Calculated properties

Task: estimate the r²SCAN result for YNi4In8 (I4/mmm).
Answer: absorption of a small sphere in water (400 to 700 nm) 13 μm²/μm³ and absorption of a small sphere in water (700 to 1350 nm) 5.6 μm²/μm³

Task: estimate the r2SCAN+U result for MoPbP₂O₈ (C2/c).
Answer: electron mass (along c) 5.0 m_e and electron mass (normal to the bc plane) 14 m_e

Q: What does r²SCAN give for ZnIr₃La₂Ge₄ (P-4m2)?
A: The states at the Fermi level is 0.56 per eV per atom.

Q: What does r²SCAN give for YSc3 (P63/mmc)?
A: The bulk modulus is 52 GPa.